{"compound": "Hf₄Ni₂S", "space_group": "C2/m", "method": "r2SCAN meta-GGA", "average volume per atom [Å³/atom]": 17.6}
{"compound": "CaPd₆Al₄", "space_group": "P-6m2", "method": "r2SCAN meta-GGA", "mean Bader atomic volume of calcium [Å³]": 13.4, "mean Bader atomic volume of palladium [Å³]": 22.3, "mean Bader atomic volume of aluminum [Å³]": 7.6}
{"compound": "CaRh₆In₅", "space_group": "Cmmm", "method": "r2SCAN meta-GGA", "ΔEf [eV atom⁻¹]": -0.55}
{"compound": "Mg₃HfPd₁₂", "space_group": "P4/mmm", "method": "r2SCAN meta-GGA", "Drude plasma frequency [eV]": 4.21, "√⟨v_F²⟩ [×10⁵ m/s]": 3.57, "electrical resistivity times electron MFP [×10⁻¹⁶ Ω m²]": 12.9, "lowest Drude plasma frequency [eV]": 3.46, "maximum plasma energy ħω_p [eV]": 4.54, "ρ0λ along the best axis [×10⁻¹⁶ Ω m²]": 11.1}
{"compound": "Ba₃Ca₂(PO₄)₃F", "space_group": "P6₃/m", "method": "r2SCAN meta-GGA", "⟨q_Bader⟩(Ba) [e]": 1.67, "⟨q_Bader⟩(Ca) [e]": 1.68, "⟨q_Bader⟩(P) [e]": 3.86, "⟨q_Bader⟩(O) [e]": -1.59, "⟨q_Bader⟩(F) [e]": -0.85}
{"compound": "C14H12BrF3O2", "space_group": "P21", "method": "HSE06 hybrid DFT", "computed lowest direct bandgap [eV]": 5.04, "computed energy gap including spin-orbit interaction [eV]": 5.02}
{"compound": "La₂RuIr₃P₄", "space_group": "P-4m2", "method": "r2SCAN meta-GGA", "C11 [GPa]": 301, "C12 [GPa]": 133, "C13 [GPa]": 117, "C33 [GPa]": 284, "C44 [GPa]": 97.7, "C66 [GPa]": 99.7}
{"compound": "Ni9Al2As", "space_group": "P4/mmm", "method": "r2SCAN meta-GGA", "remark": "metallic, and in good metals electrons carry most of the heat", "ratio of bulk to shear moduli (K/G)": 2.00, "speed of sound (longitudinal) [km/s]": 6.41, "speed of sound (transverse waves) [km/s]": 3.51, "Debye-averaged speed of sound [km/s]": 3.91, "Debye temperature [K]": 524, "minimal lattice thermal conductivity (k_min) [W m⁻¹ K⁻¹]": 1.5}
{"compound": "MoRh₃Pt₁₂", "space_group": "P4/mmm", "method": "r2SCAN meta-GGA", "Drude plasma frequency [eV]": 4.46, "√⟨v_F²⟩ [×10⁵ m/s]": 2.91, "electrical resistivity times electron MFP [×10⁻¹⁶ Ω m²]": 8.34, "lowest Drude plasma frequency [eV]": 3.29, "maximum plasma energy ħω_p [eV]": 4.94, "ρ0λ along the best axis [×10⁻¹⁶ Ω m²]": 7.09}
{"compound": "Hf₄Ru₃Rh", "space_group": "Pmmm", "method": "r2SCAN meta-GGA", "λ_dip (reflectance) [nm]": 460, "reflectivity at the bottom of the spectral dip [%]": 43}
{"compound": "K₃OAt", "space_group": "Pm-3m", "method": "r2SCAN+rVV10 shifted to the HSE06 gap", "static refractive index n(0)": 1.80, "clamped-ion dielectric permittivity ε(∞)": 3.25, "index of refraction at 589 nm": 1.92, "energy at which direct absorption first reaches 1 per micrometre [eV]": 1.95, "computed blueshift of the absorption onset from the bandgap [eV]": 0.04, "energy at which direct absorption first reaches 10 per micrometre [eV]": 4.71}
{"compound": "ZrBr₂Cl₂", "space_group": "P2/c", "method": "HSE06 hybrid DFT", "computed E_gap [eV]": 4.04}